low-density non-crystalline InGaZnO₄ (mass density 5.24 g/cm³), Zn atom (neighbours O at 1.97, 1.98, 2.09 and 2.12 Å; nearest metal Zn at 3.03 Å), melt-quench model no. 6, without defects
functional: r²SCAN
remark: not checked against measurements; a learned potential made the glass
Zn 1s binding energy shift in the initial-state approximation, relative to the Zn mean in the pristine film: 0.19 eV